Calculated properties

## amorphous InGaZnO4 with a low mass density of 5.53 g cm⁻³, Ga atom (neighbours O at 1.82, 1.84, 1.85 and 1.85 Å; nearest metal In at 3.03 Å; 4.74 Å from the defect) at an O vacancy with one H 2.3 Å away (charge 0; as H on metal; the missing O was bonded to 1 Ga and 2 Zn; the metals nearest to the vacant site are Ga at 1.6 Å, Zn at 2.0 Å, Zn at 2.7 Å, Ga at 3.0 Å and Ga at 3.7 Å)
r2SCAN meta-GGA results
remark: a learned potential made the glass; the structure isn't a minimum in HSE06; it may ionize in a larger cell; this form is never the stable one in HSE06
N_s↑ − N_s↓ in the atom's PAW sphere: 0.003 electrons
n_p↑ − n_p↓ within the atomic PAW sphere: 0.002 electrons
d-projected spin population within the atomic PAW sphere: 0.001 electrons

## the reaction Rh(acac)(CO)2* → Rh(CH3C(O)CHC(CH2)O)(CO)2* + H* on Rh(111) precovered with 7.6 CO per nm², 1.57 nm² cell, acac: acetylacetonate
harmonic transition-state theory on r2SCAN+rVV10//rev-vdW-DF2 results
remark: the same calculation in rev-vdW-DF2 missed its lab check on clean surfaces' barriers; the barrier may be far too high, as the path may not begin at the reactant's lowest pose; the slab's lower magnetic state isn't used; may be too fast, as any rise to the separated fragments isn't counted
log10 of the rate constant of the forward reaction in s⁻¹ at 200 °C: 5.8
log10 of the rate constant of the forward reaction in s⁻¹ at 300 °C: 6.7
log10 of the rate constant of the forward reaction in s⁻¹ at 400 °C: 7.3
log10(reaction probability per collision from the gas) at 300 °C, site blocking by the layer ignored: 0.0